r2SCAN+rVV10 run on hydroxylated β-Ga2O3(010) surface with 5.8 terminal and 5.8 bridging OH groups per nm², O atom (in CH3O3S; bonded to S; accepting an H bond from O; one of 2 alike) of the adsorbed product of the step OH* + MeSO3H → O3SMe* + H2O, areal coverage of 0.73 per square nanometer (remark: the product may have lower forms) finished: bond length O-S = 1.45 Å, hydrogen-bond length from H to its acceptor (accepted from O) = 2.01 Å, height above the adsorbate-free surface's top heavy atom = 1.3 Å